DFT results

PET-MAD-S 1.6 (machine-learned potential) predicts that a neutral missing zinc atom (v_Zn) (site 1 of 3) in AgGe3La2Zn4 [P-4m2] (30-atom supercell, referenced to the pure elements) has a formation energy of 0.5 eV.
r2SCAN+rVV10 predicts that a neutral missing cobalt atom (v_Co) in CoFe2Ni3 [Cmmm] (36-atom supercell, referenced to the pure elements) has a formation energy of 2.0 eV.
PBEsol gives a neutral missing barium atom (v_Ba) in BaH6IrNa [F-43m] (72-atom supercell, referenced to the pure elements) a formation energy of 8.0 eV.
PBEsol gives a neutral missing nitrogen atom (v_N) (next to 1 Hf, 2 Ti and 3 Zr) in HfN4TiZr2 [C2/m] (32-atom supercell, referenced to the pure elements) a formation energy of 3.1 eV.
PBEsol predicts that a neutral missing antimony atom (v_Sb) in Ba6RhSb2 [P31m] (27-atom supercell, referenced to the pure elements) has a formation energy of 3.2 eV.
r2SCAN+SOC predicts that a neutral missing barium atom (v_Ba) in BaSb2SnZn [Cc] (30-atom supercell, referenced to the pure elements) (remark: doubtful: it includes the strain energy of another functional's geometry) has a formation energy of 3.2 eV.
r2SCAN+D4 predicts that a neutral missing silver atom (v_Ag) (site 4 of 6) in Ag15In4Sb [P4/mmm] (40-atom supercell, referenced to the pure elements) has a formation energy of 0.8 eV.
r2SCAN predicts that a neutral Br vacancy (next to 1 Sc) in KNa2ScBr6 [R3] (40-atom cell, from the pure elements) has a formation energy of 3.9 eV.
HSE06 predicts that a neutral copper-on-palladium antisite defect (Cu_Pd) (site 3 of 3) in CaCu6Pd6 [C2/m] (26-atom supercell, referenced to the pure elements) (remark: doubtful: it includes the strain energy of another functional's geometry) has a formation energy of 0.5 eV.
PET-OMat-S (machine-learned potential) gives a neutral Hf vacancy (site 1 of 2) in Pb3Hf2SnO9 [P3m1] (30-atom cell, from the pure elements) a formation energy of 15.2 eV.
HSE06 predicts that a neutral missing arsenic atom (v_As) (site 2 of 4) in As7Ga2In5 [I-4m2] (28-atom supercell, referenced to the pure elements) (remark: doubtful: it includes the strain energy of another functional's geometry) has a formation energy of 2.9 eV.
r2SCAN-L predicts that a neutral magnesium-on-strontium antisite defect (Mg_Sr) in MgP2Pd5Sr [P4/mmm] (36-atom supercell, referenced to the pure elements) (remark: doubtful: it includes the strain energy of another functional's geometry) has a formation energy of 1.6 eV.